CdInN4PZn (Pc, monoclinic) by HISS -> computed E_gap 2.80 eV
Ti4Bi2SbAs5 (Pm) by LDA -> density of states within about 0.4 eV of the Fermi energy 0.333 states/eV per atom, mixing energy relative to Ti2BiSb3 and Ti2BiAs3 in the Fmm2 structure 8.508 meV per atom
Ge2Mo3SiTa3 (P-62m, hexagonal) by MS-PBEl -> E_f -0.42 eV atom⁻¹
scheelite-type CaMoO4 (I41/a), +2% uniaxial strain along [001], other dimensions held by PBEsol -> strain energy Es 1.910 meV per atom, stress along the uniaxial loading direction (positive for tension) 2.333 GPa
Ge2PtSr (R-3m, rhombohedral) by BEEF-vdW -> V/N 22.6 Å³ per atom
CoMn3Rh2Ti6 (I4mm, tetragonal) by PBEsol -> computed E_gap 0.00 eV
Pb4SnSe2Te3 (R3m) by GFN1-xTB (tight binding) -> V/N 27.5 Å³ per atom
As2CaMgNa2 (P-4m2, tetragonal) by PET-OMat-S (machine-learned potential) -> G_VRH 9.83 GPa, modulus of elasticity (Hill average) 26.29 GPa, elastic stiffness coefficient c11 53.28 GPa, elastic stiffness coefficient c12 6.41 GPa, elastic stiffness coefficient c13 18.02 GPa, elastic stiffness coefficient c33 52.32 GPa